Simulation summary

Cu7 In1 O4 in C2/m by r²SCAN -> electron effective mass m* 0.21 m₀